Computed values

1. monoclinic HfO$_{2}$, Ba$_\text{Hf}$-F$_\text{O}$ complex: DFT-HSE06 (remark: the host may rearrange around Ba_Hf–F_O(+2); a lower state of Ba_Hf–F_O(+2) may be missing; shallow levels aren't counted) most positive stable charge state 2 e